Computed values

MnFeAu₄Pd₃ [P1̄] (P-1 order with 67% unlike pairs) was studied in DFT-HSE06, where its calculated bandgap equals 0.00 eV.